DFT results

[r2SCAN] reduced-density amorphous InGaZnO4 (ρ = 4.75 g cm⁻³), In atom (bonded to 5 O; 2.58 Å from the defect) at interstitial H (charge +1; as a hydroxyl; nearest metals In at 2.6 Å, In at 2.6 Å, Zn at 2.8 Å, In at 2.8 Å and Zn at 3.0 Å) (remark: such values missed their lab check, which had only other elements; a learned potential made the glass): ¹¹⁵In C_Q = -177 MHz, quadrupolar asymmetry = 0.85